Relaxed structures from a DFT study of SiMe3Cl adsorbed on bare Au(111)

They can include metastable forms and reference structures, such as a clean host or a free molecule. Learned potentials proposed many of the starting structures, and made any amorphous part.

A slab (Au64C3ClH9Si), relaxed in r2SCAN+rVV10 with the first 32 atoms held:
78
Lattice="11.5975 0 0 -5.7987 10.0437 0 0 0 28" pbc="T T F"
Au 0 1.674 5
Au 2.899 1.674 5
Au 5.799 1.674 5
Au 8.698 1.674 5
Au -1.45 4.185 5
Au 1.45 4.185 5
Au 4.349 4.185 5
Au 7.248 4.185 5
Au -2.899 6.696 5
Au 0 6.696 5
Au 2.899 6.696 5
Au 5.799 6.696 5
Au -4.349 9.207 5
Au -1.45 9.207 5
Au 1.45 9.207 5
Au 4.349 9.207 5
Au 1.45 0.837 7.367
Au 4.349 0.837 7.367
Au 7.248 0.837 7.367
Au 10.148 0.837 7.367
Au 0 3.348 7.367
Au 2.899 3.348 7.367
Au 5.799 3.348 7.367
Au 8.698 3.348 7.367
Au -1.45 5.859 7.367
Au 1.45 5.859 7.367
Au 4.349 5.859 7.367
Au 7.248 5.859 7.367
Au -2.899 8.37 7.367
Au 0 8.37 7.367
Au 2.899 8.37 7.367
Au 5.799 8.37 7.367
Au 2.841 0.034 9.715
Au 5.744 0.035 9.716
Au 8.644 0.032 9.716
Au 11.541 0.033 9.718
Au 1.393 2.541 9.715
Au 4.292 2.544 9.719
Au 7.191 2.542 9.719
Au 10.092 2.539 9.715
Au -0.055 5.057 9.724
Au 2.844 5.053 9.717
Au 5.74 5.055 9.718
Au 8.64 5.051 9.713
Au -1.503 7.565 9.723
Au 1.393 7.564 9.725
Au 4.295 7.567 9.714
Au 7.189 7.567 9.712
Au -0.081 1.719 12.107
Au 2.817 1.721 12.109
Au 5.716 1.724 12.109
Au 8.616 1.72 12.106
Au -1.534 4.221 12.089
Au 1.375 4.224 12.098
Au 4.268 4.231 12.109
Au 7.161 4.229 12.104
Au -2.994 6.741 12.084
Au -0.09 6.744 12.103
Au 2.829 6.741 12.094
Au 5.717 6.743 12.109
Au -4.434 9.256 12.104
Au -1.533 9.267 12.094
Au 1.371 9.262 12.098
Au 4.268 9.253 12.106
H -2.631 5.121 14.617
H -2.688 8.18 14.617
Cl 0.33 6.712 15.082
C -2.368 5.111 15.68
C -2.432 8.194 15.681
H -1.753 4.228 15.864
H -1.858 9.102 15.874
H 8.301 5.01 16.249
Si -1.482 6.671 16.153
H -3.368 8.252 16.245
C -0.994 6.68 17.946
H -0.386 5.807 18.192
H -0.42 7.574 18.193
H -1.885 6.662 18.579

A slab (Au64C3ClH9Si), relaxed in r2SCAN+rVV10 with the first 32 atoms held:
78
Lattice="11.5975 0 0 -5.7987 10.0437 0 0 0 28" pbc="T T F"
Au 0 1.674 5
Au 2.899 1.674 5
Au 5.799 1.674 5
Au 8.698 1.674 5
Au -1.45 4.185 5
Au 1.45 4.185 5
Au 4.349 4.185 5
Au 7.248 4.185 5
Au -2.899 6.696 5
Au 0 6.696 5
Au 2.899 6.696 5
Au 5.799 6.696 5
Au -4.349 9.207 5
Au -1.45 9.207 5
Au 1.45 9.207 5
Au 4.349 9.207 5
Au 1.45 0.837 7.367
Au 4.349 0.837 7.367
Au 7.248 0.837 7.367
Au 10.148 0.837 7.367
Au 0 3.348 7.367
Au 2.899 3.348 7.367
Au 5.799 3.348 7.367
Au 8.698 3.348 7.367
Au -1.45 5.859 7.367
Au 1.45 5.859 7.367
Au 4.349 5.859 7.367
Au 7.248 5.859 7.367
Au -2.899 8.37 7.367
Au 0 8.37 7.367
Au 2.899 8.37 7.367
Au 5.799 8.37 7.367
Au 2.839 0.035 9.712
Au 5.744 0.036 9.714
Au 8.644 0.034 9.715
Au 11.539 0.033 9.718
Au 1.392 2.541 9.714
Au 4.291 2.544 9.718
Au 7.192 2.544 9.719
Au 10.092 2.542 9.717
Au -0.057 5.056 9.725
Au 2.844 5.054 9.717
Au 5.741 5.054 9.719
Au 8.639 5.051 9.715
Au -1.504 7.563 9.722
Au 1.392 7.564 9.724
Au 4.294 7.567 9.714
Au 7.189 7.567 9.714
Au -0.083 1.721 12.106
Au 2.816 1.721 12.108
Au 5.716 1.726 12.104
Au 8.615 1.721 12.107
Au -1.538 4.225 12.098
Au 1.373 4.223 12.094
Au 4.267 4.232 12.109
Au 7.162 4.231 12.108
Au -2.994 6.738 12.09
Au -0.088 6.748 12.103
Au 2.826 6.742 12.096
Au 5.714 6.744 12.107
Au -4.436 9.256 12.103
Au -1.54 9.263 12.085
Au 1.373 9.262 12.094
Au 4.268 9.254 12.106
H -2.902 7.581 14.632
H -0.683 9.665 14.618
Cl 0.25 6.437 15.088
C -2.734 7.38 15.696
C -0.484 9.486 15.68
H -2.981 6.333 15.881
H 0.58 9.662 15.852
Si -0.98 7.764 16.163
H 4.746 0.181 16.251
H -3.432 8.004 16.262
C -0.639 7.418 17.956
H -0.879 6.384 18.21
H 0.411 7.593 18.197
H -1.246 8.072 18.588

A slab (Au64C3ClH9Si), relaxed in r2SCAN+rVV10 with the first 32 atoms held:
78
Lattice="11.5975 0 0 -5.7987 10.0437 0 0 0 28" pbc="T T F"
Au 0 1.674 5
Au 2.899 1.674 5
Au 5.799 1.674 5
Au 8.698 1.674 5
Au -1.45 4.185 5
Au 1.45 4.185 5
Au 4.349 4.185 5
Au 7.248 4.185 5
Au -2.899 6.696 5
Au 0 6.696 5
Au 2.899 6.696 5
Au 5.799 6.696 5
Au -4.349 9.207 5
Au -1.45 9.207 5
Au 1.45 9.207 5
Au 4.349 9.207 5
Au 1.45 0.837 7.367
Au 4.349 0.837 7.367
Au 7.248 0.837 7.367
Au 10.148 0.837 7.367
Au 0 3.348 7.367
Au 2.899 3.348 7.367
Au 5.799 3.348 7.367
Au 8.698 3.348 7.367
Au -1.45 5.859 7.367
Au 1.45 5.859 7.367
Au 4.349 5.859 7.367
Au 7.248 5.859 7.367
Au -2.899 8.37 7.367
Au 0 8.37 7.367
Au 2.899 8.37 7.367
Au 5.799 8.37 7.367
Au 2.838 0.036 9.711
Au 5.744 0.037 9.713
Au 8.643 0.034 9.716
Au 11.538 0.034 9.717
Au 1.391 2.543 9.715
Au 4.29 2.546 9.718
Au 7.191 2.545 9.719
Au 10.091 2.542 9.716
Au -0.057 5.057 9.726
Au 2.843 5.055 9.718
Au 5.74 5.055 9.719
Au 8.639 5.052 9.715
Au -1.505 7.564 9.721
Au 1.39 7.564 9.726
Au 4.292 7.567 9.716
Au 7.187 7.568 9.713
Au -0.084 1.723 12.106
Au 2.814 1.723 12.108
Au 5.715 1.728 12.103
Au 8.614 1.722 12.107
Au -1.539 4.226 12.098
Au 1.371 4.227 12.098
Au 4.265 4.234 12.109
Au 7.161 4.232 12.108
Au -2.997 6.737 12.087
Au 2.822 6.742 12.102
Au 5.711 6.745 12.107
Au -0.09 6.752 12.107
Au -4.438 9.258 12.101
Au -1.541 9.266 12.08
Au 1.372 9.263 12.095
Au 4.266 9.255 12.107
H -3.016 7.948 14.604
H -0.554 9.755 14.611
Cl -0.012 6.445 15.107
C -2.881 7.726 15.667
C -0.403 9.561 15.679
H -3.244 6.711 15.846
H 0.67 9.617 15.878
H 4.9 0.319 16.233
Si -1.101 7.91 16.156
H -3.509 8.421 16.231
C -0.831 7.535 17.957
H -1.185 6.534 18.208
H 0.227 7.598 18.218
H -1.376 8.253 18.575

A slab (Au64C3ClH9Si), relaxed in r2SCAN+rVV10 with the first 32 atoms held:
78
Lattice="11.5975 0 0 -5.7987 10.0437 0 0 0 28" pbc="T T F"
Au 0 1.674 5
Au 2.899 1.674 5
Au 5.799 1.674 5
Au 8.698 1.674 5
Au -1.45 4.185 5
Au 1.45 4.185 5
Au 4.349 4.185 5
Au 7.248 4.185 5
Au -2.899 6.696 5
Au 0 6.696 5
Au 2.899 6.696 5
Au 5.799 6.696 5
Au -4.349 9.207 5
Au -1.45 9.207 5
Au 1.45 9.207 5
Au 4.349 9.207 5
Au 1.45 0.837 7.367
Au 4.349 0.837 7.367
Au 7.248 0.837 7.367
Au 10.148 0.837 7.367
Au 0 3.348 7.367
Au 2.899 3.348 7.367
Au 5.799 3.348 7.367
Au 8.698 3.348 7.367
Au -1.45 5.859 7.367
Au 1.45 5.859 7.367
Au 4.349 5.859 7.367
Au 7.248 5.859 7.367
Au -2.899 8.37 7.367
Au 0 8.37 7.367
Au 2.899 8.37 7.367
Au 5.799 8.37 7.367
Au 2.839 0.035 9.713
Au 5.744 0.036 9.715
Au 8.644 0.034 9.716
Au 11.539 0.034 9.718
Au 1.392 2.542 9.714
Au 4.291 2.545 9.719
Au 7.191 2.544 9.719
Au 10.091 2.542 9.716
Au -0.057 5.056 9.725
Au 2.843 5.054 9.717
Au 5.741 5.055 9.719
Au 8.639 5.051 9.715
Au -1.504 7.564 9.721
Au 1.392 7.565 9.725
Au 4.293 7.567 9.714
Au 7.188 7.568 9.713
Au -0.083 1.722 12.106
Au 2.815 1.723 12.107
Au 5.715 1.726 12.107
Au 8.615 1.722 12.107
Au -1.538 4.225 12.099
Au 1.373 4.226 12.097
Au 4.267 4.232 12.109
Au 7.162 4.231 12.107
Au -2.994 6.742 12.083
Au -0.089 6.747 12.104
Au 2.826 6.742 12.097
Au 5.713 6.744 12.107
Au -4.436 9.257 12.104
Au -1.538 9.265 12.082
Au 1.371 9.263 12.098
Au 4.266 9.255 12.106
H -3.083 6.802 14.631
H -1.509 9.397 14.629
Cl 0.263 6.547 15.102
C -2.869 6.647 15.697
C -1.272 9.28 15.694
H -2.826 5.57 15.873
H -0.297 9.74 15.868
Si -1.285 7.487 16.172
H -3.711 7.057 16.262
H -2.023 9.838 16.26
C -0.874 7.24 17.968
H -0.829 6.179 18.218
H 0.089 7.689 18.217
H -1.638 7.704 18.597

A slab (Au64C3ClH9Si), relaxed in rev-vdW-DF2 with the first 32 atoms held:
78
Lattice="11.688 0 0 -5.844 10.1221 0 0 0 28.2184" pbc="T T F"
Au 0 1.687 5.039
Au 2.922 1.687 5.039
Au 5.844 1.687 5.039
Au 8.766 1.687 5.039
Au -1.461 4.218 5.039
Au 1.461 4.218 5.039
Au 4.383 4.218 5.039
Au 7.305 4.218 5.039
Au -2.922 6.748 5.039
Au 0 6.748 5.039
Au 2.922 6.748 5.039
Au 5.844 6.748 5.039
Au -4.383 9.279 5.039
Au -1.461 9.279 5.039
Au 1.461 9.279 5.039
Au 4.383 9.279 5.039
Au 1.461 0.844 7.425
Au 4.383 0.844 7.425
Au 7.304 0.844 7.425
Au 10.227 0.844 7.425
Au 0 3.374 7.425
Au 2.922 3.374 7.425
Au 5.844 3.374 7.425
Au 8.766 3.374 7.425
Au -1.461 5.905 7.425
Au 1.461 5.905 7.425
Au 4.383 5.905 7.425
Au 7.304 5.905 7.425
Au -2.922 8.435 7.425
Au 0 8.435 7.425
Au 2.922 8.435 7.425
Au 5.844 8.435 7.425
Au 2.864 0.033 9.791
Au 5.787 0.034 9.793
Au 8.711 0.032 9.791
Au 11.631 0.032 9.793
Au 1.405 2.561 9.791
Au 4.325 2.563 9.795
Au 7.247 2.561 9.794
Au 10.171 2.558 9.789
Au -0.055 5.097 9.799
Au 2.867 5.093 9.793
Au 5.785 5.093 9.794
Au 8.706 5.091 9.788
Au -1.514 7.624 9.799
Au 1.403 7.623 9.801
Au 4.327 7.625 9.79
Au 7.245 7.626 9.789
Au -0.08 1.731 12.197
Au 2.839 1.733 12.201
Au 5.76 1.735 12.2
Au 8.683 1.732 12.197
Au -1.548 4.256 12.177
Au 1.385 4.258 12.191
Au 4.301 4.263 12.201
Au 7.218 4.261 12.197
Au -3.014 6.793 12.177
Au -0.087 6.793 12.204
Au 2.848 6.793 12.189
Au 5.76 6.794 12.198
Au -4.466 9.326 12.198
Au -1.546 9.333 12.192
Au 1.381 9.332 12.188
Au 4.302 9.324 12.198
H -1.462 4.114 14.8
H -3.089 6.735 14.789
Cl 0.254 7.002 15.271
C -1.254 4.238 15.878
C -2.894 6.866 15.868
H -0.274 3.784 16.085
H -2.874 7.946 16.077
H -2.023 3.675 16.431
Si -1.292 6.041 16.352
H 7.947 6.42 16.415
C -0.886 6.302 18.157
H 0.088 5.862 18.412
H -0.855 7.373 18.405
H -1.653 5.827 18.789

A slab (Au64C3ClH9Si), relaxed in vdW-DF2 with the first 32 atoms held:
78
Lattice="12.3119 0 0 -6.1559 10.6624 0 0 0 29.7248" pbc="T T F"
Au 0 1.777 5.308
Au 3.078 1.777 5.308
Au 6.156 1.777 5.308
Au 9.234 1.777 5.308
Au -1.539 4.443 5.308
Au 1.539 4.443 5.308
Au 4.617 4.443 5.308
Au 7.694 4.443 5.308
Au -3.078 7.109 5.308
Au 0 7.109 5.308
Au 3.078 7.109 5.308
Au 6.156 7.109 5.308
Au -4.617 9.774 5.308
Au -1.539 9.774 5.308
Au 1.539 9.774 5.308
Au 4.617 9.774 5.308
Au 1.539 0.889 7.821
Au 4.617 0.889 7.821
Au 7.694 0.889 7.821
Au 10.773 0.889 7.821
Au 0 3.554 7.821
Au 3.078 3.554 7.821
Au 6.156 3.554 7.821
Au 9.234 3.554 7.821
Au -1.539 6.22 7.821
Au 1.539 6.22 7.821
Au 4.617 6.22 7.821
Au 7.694 6.22 7.821
Au -3.078 8.886 7.821
Au 0 8.886 7.821
Au 3.078 8.886 7.821
Au 6.156 8.886 7.821
Au 3.015 0.041 10.309
Au 6.096 0.043 10.31
Au 9.18 0.039 10.31
Au 12.254 0.037 10.316
Au 1.482 2.699 10.31
Au 4.557 2.704 10.315
Au 7.633 2.702 10.315
Au 10.716 2.694 10.307
Au -0.054 5.368 10.313
Au 3.024 5.366 10.31
Au 6.093 5.368 10.314
Au 9.168 5.365 10.302
Au -1.599 8.039 10.312
Au 1.486 8.037 10.318
Au 4.562 8.037 10.309
Au 7.628 8.04 10.305
Au -1.636 4.491 12.828
Au -3.184 7.167 12.833
Au -0.094 7.168 12.829
Au 1.454 9.847 12.848
Au -0.087 1.834 12.872
Au 2.986 1.836 12.88
Au 6.062 1.842 12.873
Au 9.144 1.837 12.867
Au 1.461 4.493 12.857
Au 4.528 4.5 12.879
Au 7.596 4.501 12.871
Au 3.005 7.164 12.852
Au 6.067 7.168 12.878
Au -4.709 9.836 12.877
Au -1.635 9.848 12.856
Au 4.53 9.833 12.872
H -1.508 4.584 15.63
H -3.032 7.301 15.635
Cl 0.352 7.41 16.139
C -1.312 4.69 16.702
C -2.836 7.413 16.706
H -0.365 4.191 16.921
H -2.765 8.482 16.924
H -2.109 4.166 17.24
Si -1.265 6.503 17.201
H -3.698 7.009 17.248
C -0.88 6.716 19.032
H 0.061 6.229 19.296
H -0.801 7.772 19.298
H -1.674 6.271 19.639
